According to r²SCAN+rVV10 with HSE06 band edges, Auᵢ in Ge₄S₃Se (P-1) (atomically ordered alloy, growth limit most favourable to defect formation, gold chemical potential of 0 eV measured from the element) (remark: a lower state may be missing; not checked against measurements) has an energy of formation for net charge +3 with the electron chemical potential at the VBM of 0.71 eV, an energy of formation for net charge +1 with the electron chemical potential at the VBM of 0.61 eV, an energy of formation for net charge 0 with the electron chemical potential at the VBM of 1.78 eV, an energy of formation for net charge -1 with the electron chemical potential at the VBM of 2.68 eV and a defect formation energy with EF halfway between the VBM and CBM of 1.41 eV.

At the harmonic transition-state theory on r²SCAN+rVV10//rev-vdW-DF2 level, the reaction Ti(N(CH3)2)4* → Ti(CH3NCH2)(N(CH3)2)3* + H* on Si-terminated C54-TiSi2(111) precovered with 13.2 H per nm² (lateral cell area: 1.82 nm²) (remark: the same calculation in rev-vdW-DF2 missed its lab check on clean surfaces' barriers; the surface itself rearranges; the layer rearranges into a lower form than its reference; the layer has a lower arrangement that the search missed; counts from the reactant's rearranged layer; the search may have missed a lower arrangement of the layer; may include a further rebuilding of the surface; may be too fast, as any rise to the separated fragments isn't counted) shows a log10 of the rate constant of the forward reaction in s⁻¹ at 200 °C of -0.5, a log10 of the rate constant of the forward reaction in s⁻¹ at 300 °C of 1.4 and a log10 of the rate constant of the forward reaction in s⁻¹ at 400 °C of 2.7.

According to r2SCAN meta-GGA, a Ga atom (bonded to 5 O; 3.33 Å from the defect) (the lower in coupling of 2 such) at interstitial H (charge +1; as a hydroxyl; nearest metals Ga at 2.3 Å, Ga at 2.5 Å, Ga at 2.6 Å, In at 2.8 Å and In at 2.9 Å) in amorphous indium gallium oxide with an atomic In:Ga ratio of 1:2 (remark: such values missed their lab check; a learned potential made the glass) has a ⁷¹Ga NMR quadrupolar coupling parameter C_Q of -12.8 MHz and an EFG asymmetry parameter η of 0.42.

At the RPBE//rev-vdW-DF2 level, the reaction Al(dmap)(CH3)* → Al(dmap)* + CH3* on Al/Cu-terminated η2-CuAl(001) (axes b < c < a) (dmap: 1-dimethylamino-2-propoxide) (remark: this method puts whole depositions too far uphill) shows a reaction energy with each species adsorbed separately of -0.14 eV.

At the r²SCAN+rVV10 level, EtSH adsorbed on GaAs(110), with one OH on each top Ga and one H on each top As (coverage 0.74 per nm², reacted: split into C2H5S (on Ga) and H (on O), 1 S-H bond opened) (remark: not checked against measurements; the surface is metastable, as it has a lower form; other products may be lower) shows a reactive adsorption energy E_ads vs. gas-phase adsorbate (more negative = stronger binding) of -0.72 eV.

At the PBEsol at r²SCAN's lattice level, a nearest-neighbor Al_{Si}–Cᵢ pair in 4H-CSi (4H polytype, charge state +3, point group Cs) (remark: further local modes may be missing) shows a mean C–C distance (defect C to 2 neighbours) of 1.344 Å and an interatomic distance d_Al–C from the defect Al, averaged over 2 adjacent C atoms of 1.870 Å.

According to r2SCAN meta-GGA, an In atom (bonded to 5 O; 3.85 Å from the defect) at an O vacancy (charge +2; the missing O was bonded to 4 In; nearest metals In at 2.3 Å, In at 2.4 Å, In at 2.5 Å, In at 2.6 Å and Ga at 3.5 Å) in In-Ga-Zn oxide (amorphous, 3:1:2 metal atomic ratio) (remark: such values missed their lab check, which had only other elements; a learned potential made the glass) has a ¹¹⁵In quadrupolar coupling constant C_Q of -213 MHz and an EFG asymmetry parameter η of 0.36.

At the RPBE//rev-vdW-DF2 level, CHOH adsorbed on the (111) face of iridium after preadsorption of 1.9 C5H4CH3 groups per nm² (lateral cell area: 1.61 nm²) (remark: the same calculation in rev-vdW-DF2 missed its lab check on clean surfaces) shows a formation energy relative to CH₄(g), H₂O(g) and H₂(g) of 1.85 eV.

According to ωB97M-V/SMD//B3LYP-D4, the aqueous cleavage of the Si-O bond of Si(OH)2-O in the ring Si(OH)2O(SiH2O)4 (a cluster model of SiO2) by HF with H3PO4 (1 M pre-complexed etchant, +3 explicit H2O, associative route) (remark: this method missed its lab check) has an electronic energy of the entrance-channel complex relative to the separated-reactant asymptote of -53.9 kJ mol⁻¹, an electronic energy ΔE of transition state 1 (hydrogen transfer and Si–F bond formation) referenced to the free reactants of -21.7 kJ mol⁻¹, an electronic energy of the first intermediate (adduct) relative to the separated reactants of -43.4 kJ mol⁻¹, an electronic energy change from the isolated reactants to transition state 2 (hydrogen transfer) of -41.1 kJ mol⁻¹, an electronic energy change on forming the second intermediate (an adduct) from the isolated reactants of -47.1 kJ mol⁻¹ and a ΔE(TS3, Si–O cleavage) relative to isolated reactants of -40.9 kJ mol⁻¹.

According to TASK on r²SCAN geometries, CdTe (F-43m) with Cl replacing 6.25% of the Te atoms (9.0×10²⁰ cm⁻³) (periodically arranged neutral impurities, cell dimensions from r2SCAN+rVV10 for the undoped crystal, no spin-orbit interaction) (remark: not checked against measurements; the Fermi level is uncertain; the sampled k-points may miss some valleys) has a Fermi energy measured from the bottom of the conduction band of 1.010 eV.

At the LAK on r²SCAN geometries level, a Zn atom (bonded to 4 O; 4.00 Å from the defect) at an O vacancy holding two H (charge +2; as one H on metal and a hydroxyl; the missing O was bonded to 4 Zn; nearest metals Zn at 1.9 Å, Zn at 2.0 Å, Zn at 2.4 Å, Zn at 2.7 Å and Zn at 3.5 Å) in amorphous gallium zinc oxide with an atomic Ga:Zn ratio of 1:5 (remark: such values missed their lab check; a learned potential made the glass) shows a ⁶⁷Zn quadrupolar coupling constant C_Q of -21.4 MHz.

At the r²SCAN+rVV10//rev-vdW-DF2 level, the reaction Mo(cyclo[CCHCHCHCH])* → Mo* + cyclo[CCHCHCHCH]* on Si-terminated hexagonal MoSi2(10-11) (remark: this method puts whole depositions too far uphill) shows a reaction energy with each species adsorbed separately of 1.87 eV.

According to transition-state theory with Eckart tunneling on ωB97M-V//ωB97X-D3(BJ), the gas-phase abstraction Rh(MeCp)(chd) + NH2 → Rh(cyclo[C(CH2)CHCHCHCH])(chd) + NH3 (chd: 1,3-cyclohexadiene) (remark: not checked against measurements) has a log₁₀ of the second-order rate constant (cm³ molecule⁻¹ s⁻¹) in the infinite-pressure limit at 100 °C of -16.8, a log₁₀ of the second-order rate constant (cm³ molecule⁻¹ s⁻¹) in the infinite-pressure limit at 200 °C of -16.3, a log₁₀ of the second-order rate constant (cm³ molecule⁻¹ s⁻¹) in the infinite-pressure limit at 300 °C of -15.9 and a log₁₀ of the second-order rate constant (cm³ molecule⁻¹ s⁻¹) in the infinite-pressure limit at 400 °C of -15.5.

At the PBEsol on HSE06 geometries level, a nearest-neighbor N_{O}–Cuᵢ pair in alpha-Al₂O₃ (charge +2, spin 1, about C1 symmetry, nucleus: Cu with 5 O at 1.93 to 2.01 Å, 1 N at 1.94 Å and 2 Al at 2.26 to 2.28 Å, part of the defect and with the most spin) (remark: transition-metal guests' couplings missed their lab check; the orbital term is left out, and may be large) shows a dipolar ⁶³Cu hyperfine coupling A_dip (A∥ = A_iso + 2A_dip) of -23.7 MHz.

At the r²SCAN+rVV10 level, a surface Cu atom (bonded to 9 Cu, and to 2 C of the adsorbate; 0.1 Å above the adsorbate-free surface's top heavy atom; one of 2 alike) beside intact adsorbed C2H2 on pristine copper (111) substrate (1.14 nm⁻² coverage) shows a shortest Cu–Cu bond length of 2.44 Å, a longest Cu-Cu bond distance of 2.77 Å, a d_min(Cu_surf–C_ads) of 2.08 Å and a d_max(Cu–C) to the adsorbate of 2.09 Å.

At the HSE06 on r²SCAN geometries level, a Ga atom (neighbours O at 1.89, 1.95, 2.04, 2.05, 2.08 and 2.22 Å; nearest metal Ga at 2.89 Å; 6.03 Å from the defect) at an O vacancy holding one H (charge 0; as H on metal; the missing O was bonded to 2 In and 2 Zn; nearest metals Zn at 1.9 Å, In at 2.3 Å, In at 2.3 Å, Zn at 2.5 Å and Zn at 3.1 Å) in In-Ga-Zn oxide (amorphous, 3:1:1 metal atomic ratio) (remark: not checked against measurements; a learned potential made the glass; it may ionize in a larger cell; this method's Ga and In couplings were 30 to 70% too small in two measured radicals; the isotropic part lacks core polarization; this form is never the stable one in HSE06) shows a ⁶⁹Ga Fermi-contact hyperfine constant of 144 MHz, a ⁶⁹Ga principal hyperfine coupling (smallest in magnitude) of 140 MHz, a gallium-69 principal hyperfine parameter A of intermediate magnitude of 141 MHz and a ⁶⁹Ga hyperfine tensor eigenvalue of greatest magnitude of 151 MHz.